Calculated properties

When tetragonal InAsO4 (indium arsenate) [I4_1/amd, #141] (at a temperature of 600 K) is calculated with DFT (r2SCAN), the lattice thermal conductivity is 3.2 W/(m K), the isotopically pure lattice thermal conductivity is 3.2 W/(m K), the lattice thermal conductivity in 100 nm grains is 2.8 W/(m K), the lattice thermal diffusivity is 1.0 mm²/s, the isochoric heat capacity is 3.11 MJ/(m³ K) and the heat capacity weighted anharmonic linewidth percent of frequency is 5.4. We ran DFT (r2SCAN) on orthorhombic copper indium hafnium sulfide CuInHfS4 [Imma, #74] (at a temperature of 300 K) and found that its lattice thermal conductivity is 3.5 W/(m K), its isotopically pure lattice thermal conductivity is 3.5 W/(m K), its lattice thermal conductivity in 100 nm grains is 1.9 W/(m K), its lattice thermal diffusivity is 1.9 mm²/s, its isochoric heat capacity is 1.85 MJ/(m³ K) and its heat capacity weighted anharmonic linewidth percent of frequency is 3.5. We ran DFT (r2SCAN) on orthorhombic LaYS3 (lanthanum yttrium sulfide) [Pnma, #62] (at a temperature of 300 K) and found that its lattice thermal conductivity (a) is 2.1 W/(m K), its lattice thermal conductivity (b) is 4.0 W/(m K) and its lattice thermal conductivity (c) is 1.6 W/(m K). We ran r²SCAN+U on trigonal DyCrTeO6 [P-31c, #163] (at a temperature of 300 K) and found that its lattice thermal conductivity is 12 W/(m K), its isotopically pure lattice thermal conductivity is 12 W/(m K), its lattice thermal conductivity in 100 nm grains is 7.1 W/(m K), its lattice thermal diffusivity is 4.7 mm²/s, its isochoric heat capacity is 2.47 MJ/(m³ K) and its heat capacity weighted anharmonic linewidth percent of frequency is 0.77.